Computed values

the reaction Rh(cod)* + O* → Rh* + cyclo[CH(O)CH2CH2CHCHCH2CH2CH]* on Rh(100) (cod: 1,5-cyclooctadiene) was studied in r2SCAN+rVV10//rev-vdW-DF2 (remark: the same calculation in rev-vdW-DF2 missed its lab check; the saddle is only one stage's, and another may be higher; DFT didn't follow the whole path), where its activation barrier from the separately adsorbed reactants equals 1.97 eV.